Formula, Space group, Case, Method, Remark, Hole eff. mass (directional harmonic avg.) [m₀]
monoclinic BaSrZr2As4O16, C2/m, +1.2% [010]/[001] shear strain, DFT-PBEsol, doubtful: the differences between the cells may be largely numerical noise or rounding, 3.926